According to rev-vdW-DF2, the Ti(NH₃)_ads → Ti_ads + NH₃_ads step on the N/Ti-terminated TiN(100) surface has a Ti–N distance in the transition state, breaking bond of 2.80 Å, a magnitude of the TS imaginary frequency with the slab atoms held fixed of 79 cm^-1, a q_Bader(ads) at the TS of 0.39 e and a ΔZPE‡ (forward) of -0.02 eV.